Calculated properties

Hf1 O6 Sc1 Ta1 (P42nm), +1.5% [100] uniaxial strain / r²SCAN+D3(BJ) / theoretical energy gap: 3.95 eV
Ca1 O6 Sr5 (C2/m) / DFT (PBEsol) (remark: without LO-TO splitting) / top zone-centre optical mode: 434 cm^-1
Mo1 Pt2 (I4/mmm) / DFT-LDA (remark: doubtful: the average over energy may be far from the value at the Fermi level itself, and can even change the other way) / electronic density of states near the Fermi level (within about 0.2 eV): 0.761 states/eV per atom
MgNiPd2 (P4/mmm) / r2SCAN meta-GGA / min. optical phonon freq. at Γ (imag. as negative): 58.92 cm^-1
Hf2Si (I4/mcm) / r²SCAN+SOC / ΔEf: -0.79 eV/atom; vs experiment: formation enthalpy -190 kJ/mol (298 K)
Bi1 Pt1 Sc1 (F-43m) / DFT-LDA / min. optical phonon freq. at Γ (imag. as negative): 139.8 cm^-1
Cu3 Ni3 Sn2 (Fmmm) / r2SCAN meta-GGA / ρ: 9.505 g/cm3 / average nearest-neighbour interatomic distance: 2.617 angstrom / a-axis lattice constant: 7.309 angstrom / lattice parameter b: 7.493 angstrom / lattice constant c: 7.709 angstrom / average bond length from Ni to its 12 closest atoms: 2.653 angstrom
KSrBiI6 (P312) / DFT-LDA / average volume per atom: 43.6 Å³ per atom
Cd1 La4 Ni1 O4 (Cmmm) / vdW-DF2 (remark: doubtful: the cell and its end members may not have kept one structure) / ΔE_mix vs. I4/mmm La2CdO2 and I4/mmm La2NiO2: 20.16 meV/atom
Al1 In3 N3 Sb1 (R3m) / MACE-MPA-0 (machine-learned potential) (remark: doubtful: the cell is unstable against strain in DFT) / C44: 10.67 GPa / Hill-averaged Poisson ratio: 0.326 / polycrystalline longitudinal elastic wave velocity vl: 3.847 km/s / polycrystalline shear wave velocity: 1.953 km/s / θD from the mean sound velocity: 240.5 K
Au4 Ti1 (I4/mmm) / r2SCAN meta-GGA (remark: doubtful: it relaxed to a cell whose proportions differ from the given one's by over 8%) / electronic density of states near the Fermi level (within about 0.2 eV): 0.412 states/eV per atom / Hill shear modulus: 23.51 GPa / aggregate Young's modulus Y (VRH): 66.50 GPa / C11: 131.7 GPa / C12: 122.3 GPa / C13: 135.3 GPa
As1 Sc2 Te1 (R3m) / SCAN+rVV10 / electronic density of states near the Fermi level (within about 0.2 eV): 0.537 states/eV per atom / mean carrier speed at the Fermi energy: 3.451 10⁵ m/s